At the PBE+D3(BJ) level, silver indium antimonide (Ag$_3$In$_4$Sb) in Pm shows an electronic DOS in a window of about ±0.2 eV centered on the Fermi energy of 0.350 states/eV per atom.
According to PBE+D3(BJ), PbZnSiS$_4$ in R3m (under an applied pressure of 6 GPa) has an electronic DOS in a window of about ±0.2 eV centered on the Fermi energy of 0.278 states/eV per atom.
At the vdW-DF-cx level, potassium iridium molybdenum oxide (K$_2$IrMoO$_6$) in P4/mmm shows an electronic DOS in a window of about ±0.2 eV centered on the Fermi energy of 0.440 states/eV per atom, a spin polarisation near the Fermi level of 9.88 % and a max. atomic spin moment m$_s$ of 0.290 μ_B.
At the PBE level, WGe$_2$ (tungsten digermanide) in I4/mmm (lattice fixed to that of WSi$_2$) shows an electronic DOS in a window of about ±0.2 eV centered on the Fermi energy of 0.178 states/eV per atom and a Fermi velocity averaged over the Fermi surface of 5.022 10⁵ m/s.
At the LDA level, WTaCSi in R3m shows an electronic DOS in a window of about ±0.2 eV centered on the Fermi energy of 0.731 states/eV per atom and a Fermi velocity averaged over the Fermi surface of 4.172 10⁵ m/s.
According to LDA, lead strontium ruthenium oxide (PbSrRu$_2$O$_6$) in Imm2 has an electronic DOS in a window of about ±0.2 eV centered on the Fermi energy of 0.755 states/eV per atom, a spin polarisation near the Fermi level of -14.92 % and a max. atomic spin moment m$_s$ of 0.870 μ_B.
According to PBE, TaRuCN in P4/mmm has an electronic DOS in a window of about ±0.2 eV centered on the Fermi energy of 0.682 states/eV per atom and a Fermi velocity averaged over the Fermi surface of 3.882 10⁵ m/s.
At the revPBE level, strontium cobalt manganese oxide (Sr$_2$CoMnO$_5$) in P4/mmm (+2.4% [001] uniaxial strain) shows an electronic DOS in a window of about ±0.2 eV centered on the Fermi energy of 0.657 states/eV per atom, a spin polarisation near the Fermi level of -73.68 %, a max. atomic spin moment m$_s$ of 3.166 μ_B, a ΔE vs. the undeformed cell of 4.241 meV/atom and an axial stress under uniaxial loading (tensile positive) of 4.089 GPa.
According to r2SCAN, lutetium nickel silicide (Lu$_2$NiSi$_3$) in P$\bar{6}$m2 has an electronic DOS in a window of about ±0.2 eV centered on the Fermi energy of 0.641 states/eV per atom.
According to LDA, V$_2$CO in R$\bar{3}$m has an electronic DOS in a window of about ±0.2 eV centered on the Fermi energy of 0.518 states/eV per atom and a Fermi velocity averaged over the Fermi surface of 4.130 10⁵ m/s.
At the PBE level, ordered Ta$_{0.25}$Nb$_{0.75}$Bi in Pmm2 (uniaxial [001] strain of +2%, laterally clamped) (remark: doubtful) shows an electronic DOS in a window of about ±0.2 eV centered on the Fermi energy of 0.325 states/eV per atom.
At the optB88-vdW level, strontium copper antimonide (SrCu$_2$Sb$_2$) in P$\bar{3}$m1 shows an electronic DOS in a window of about ±0.2 eV centered on the Fermi energy of 0.478 states/eV per atom.
According to SCAN, MgNiAsCl in P$\bar{6}$m2 has an electronic DOS in a window of about ±0.2 eV centered on the Fermi energy of 0.801 states/eV per atom, a Fermi velocity averaged over the Fermi surface of 2.146 10⁵ m/s and a spin polarisation near the Fermi level of -50.60 %.
At the LDA level, ThAs2 in P4/nmm shows an electronic DOS in a window of about ±0.2 eV centered on the Fermi energy of 0.384 states/eV per atom.
According to WC, hafnium vanadium silicide (HfV$_3$Si$_4$) in Pmm2 has an electronic DOS in a window of about ±0.2 eV centered on the Fermi energy of 0.616 states/eV per atom.
At the PBE level, L12 Fe$_3$Ni in Pm$\bar{3}$m shows an electronic DOS in a window of about ±0.2 eV centered on the Fermi energy of 1.357 states/eV per atom, a spin polarisation near the Fermi level of 15.26 % and a max. atomic spin moment m$_s$ of 1.878 μ_B.
At the r2SCAN level, ZnSnAs2 in R3m shows an electronic DOS in a window of about ±0.2 eV centered on the Fermi energy of 0.031 states/eV per atom.
At the PBEsol level, BaNdV2O5 in P4/mmm (remark: doubtful: the run may have ended in a false, metastable or unconverged electronic or spin state) shows an electronic DOS in a window of about ±0.2 eV centered on the Fermi energy of 1.390 states/eV per atom.
At the LDA level, niccolite (nickel monoarsenide) (lattice fixed to that of MnAs) shows an electronic DOS in a window of about ±0.2 eV centered on the Fermi energy of 0.524 states/eV per atom, a Fermi velocity averaged over the Fermi surface of 5.954 10⁵ m/s and a max. atomic spin moment m$_s$ of 0.000 μ_B.
According to PBE, zirconium tungsten molybdenum nitride (ZrWMo$_2$N$_4$) in P$\bar{3}$m1 (under biaxial strain of -0.5% in the (11$\bar{2}$0) plane) (remark: doubtful: the k-mesh, or the interpolation on it, may be too coarse) has an electronic DOS in a window of about ±0.2 eV centered on the Fermi energy of 0.391 states/eV per atom.
According to revTPSS, ordered NaAlSi$_{0.5}$Ge$_{0.5}$ in P4mm has an electronic DOS in a window of about ±0.2 eV centered on the Fermi energy of 0.156 states/eV per atom.
According to PBEsol, B1 yttrium monoselenide has an electronic DOS in a window of about ±0.2 eV centered on the Fermi energy of 0.492 states/eV per atom, a Fermi velocity averaged over the Fermi surface of 8.540 10⁵ m/s, a G$_{VRH}$ of 35.01 GPa, a VRH Young's modulus of 92.76 GPa, a c$_{11}$ of 220.4 GPa and a c$_{12}$ of 22.14 GPa.
At the LDA level, MoCrC2S2 in P2/m shows an electronic DOS in a window of about ±0.2 eV centered on the Fermi energy of 0.499 states/eV per atom.
At the PBE level, copper cobalt germanide (CuCo$_2$Ge$_2$) in Pmma shows an electronic DOS in a window of about ±0.2 eV centered on the Fermi energy of 0.579 states/eV per atom, a spin polarisation near the Fermi level of -10.75 % and a max. atomic spin moment m$_s$ of 0.387 μ_B.